Simulation summary

Si(100)-(2×1):H with H–Si–Si–H dimers, surface Si atom (bonded to H and 3 Si, and to Co of the adsorbate; 0.1 Å below the adsorbate-free surface's top heavy atom) beside the adsorbed product of the step Si-H* + CoCp(CO)2 → Si-Co(CO)2* + CpH, at a coverage of 0.85/nm² | r2SCAN ΔSCF on r2SCAN+rVV10 geometries (remark: its lab check passed, but had no case like this; the product may have lower forms) | BE(Si 2p3/2) relative to E_vac of the surface prior to adsorption (single-line experimental calibration) 104.37 eV | binding energy offset of the silicon 2p3/2 photoemission peak from the substrate's own peak 0.52 eV | ΔBE_initial(Si 2p3/2) vs. substrate peak 0.47 eV | final-state term of ΔE_B(Si 2p3/2) relative to the substrate peak 0.05 eV